Computed values

compound; symmetry; system; theory; remark; result
monoclinic In2Al2Ga2Te5Se; Cm; -; PET-OMAD-S+D3(BJ) (machine-learned potential); -; compression modulus 31 GPa
hexagonal SrCuBi; P63/mmc; (11-20) surface, film thickness 6.9 Å; PBEsol; doubtful; workfunction 3.79 eV
Ba2BiTaO6; R-3; neutral Bi-on-Ta antisite, 40-atom cell, from the pure elements; PBEsol; -; E_form 7.13 eV
cubic MnCo2Al; Fm-3m; Sb replacing Co, substituted fraction x = 1/16; r2SCAN; -; "near-Fermi-level density of states (DOS, window half-width ≈ 0.4 eV) 0.555 states/eV per atom; spin polarization near the Fermi level 16.31 %; net spin magnetisation per cell 38.26 Bohr magnetons; maximum atom-resolved spin moment 3.128 Bohr magnetons"
hexagonal Sc3CoIn3Ge2; P-62m; (10-10) surface, film thickness 6.1 Å; PBEsol+DMFT; -; theoretical band gap 0.00 eV
Cr2Pd2C; R-3m; -; MACE-MPA-0 (machine-learned potential); -; ΔH_f -0.11 eV per atom
SbSeCl; P21/m; sheet, 2 layers; HSE06+D3(BJ); -; E_vac − E_VBM 6.47 eV
hexagonal GdCuIn; P-62m; (10-10) surface, film thickness 19.2 Å; PBEsol; -; magnetic moment 2.42 μ_B/atom